First-principles data

- ZnSiS₃ in Cc, monoclinic, (010) slab, 5.6 Å film: DFT-PBE EA 4.6 eV
- Cs₂KRbS₆ in Cm, monoclinic, (010) slab, 11.4 Å film: HSE06@PBE EA 2.6 eV